Computed values

According to r2SCAN ΔSCF on r2SCAN+rVV10 geometries, a surface O atom (bonded to H and 2 Hf; 0.1 Å above the adsorbate-free surface's top heavy atom) beside reacted EtCOOH (split into C3H5O2 (on Hf) and H (on O)) on clean (-111)-oriented monoclinic HfO$_{2}$ surface (surface coverage 0.76 nm⁻²) (remark: its lab check passed, but had no case like this; other products may be lower) has an O 1s binding energy (referenced to the vacuum level of the adsorbate-free surface, calibrated to one measured line) of 537.24 eV, a binding energy offset of the oxygen 1s photoemission peak from the substrate's own peak of 1.75 eV, an initial-state component of the O 1s binding energy shift with respect to the substrate line of 0.53 eV and a core-hole screening contribution to the O 1s BE shift relative to the substrate signal of 1.22 eV. At the HSE06 ΔSCF on r2SCAN+rVV10 geometries level, an O atom (bonded to H and C, and to Al of the surface; donating an H bond to O) of intact adsorbed EtOH on (0001) face of alpha-phase Al$_{2}$O$_{3}$, hydroxylated to 5.1 terminally bound and 5.1 bridge-bonded OH per nm² (surface coverage 0.73 nm⁻²) (remark: a bond of the surface opens) shows an O 1s binding energy (referenced to the vacuum level of the adsorbate-free surface, calibrated to one measured line) of 539.98 eV and a binding energy offset of the oxygen 1s photoemission peak from the substrate's own peak of 3.49 eV. At the HSE06 ΔSCF on r2SCAN+rVV10 geometries level, an O atom (in C4H12NO3Si; bonded to H and O; donating an H bond to O) of the adsorbed product of the step O-SiH2(NEt2)* + O3 → O-SiH2(NEtCHMe-OOOH)* (earlier: SiH2(NEt2)2 binds at O-H and loses NEt2 as HNEt2) on α-cristobalite SiO2(101) with 4.9 single silanols per nm² (coverage 0.61 per nm²) (remark: its lab check passed, but had no case like this; the product may have lower forms; less sure, as electrons probably drifted into a level that the hole pulls down) shows an O 1s binding energy (referenced to the vacuum level of the adsorbate-free surface, calibrated to one measured line) of 539.61 eV and a binding energy offset of the oxygen 1s photoemission peak from the substrate's own peak of 1.66 eV. According to r2SCAN ΔSCF on r2SCAN+rVV10 geometries, a surface O atom (bonded to H and Zn, and to Ti of the adsorbate; accepting an H bond from O; 0.1 Å above the adsorbate-free surface's top heavy atom) beside the adsorbed product of the step O-H* + TiCl4 → O-TiCl3* + HCl on hydroxylated wurtzite ZnO(10-10) bearing terminal OH, bridging OH and H$_{2}$O at 3.0, 3.0 and 3.0 per nm² respectively (surface coverage 0.75 nm⁻²) (remark: its lab check passed, but had no case like this; the product may have lower forms) has an O 1s binding energy (referenced to the vacuum level of the adsorbate-free surface, calibrated to one measured line) of 536.39 eV, a binding energy offset of the oxygen 1s photoemission peak from the substrate's own peak of 1.44 eV, an initial-state component of the O 1s binding energy shift with respect to the substrate line of 0.27 eV and a core-hole screening contribution to the O 1s BE shift relative to the substrate signal of 1.17 eV.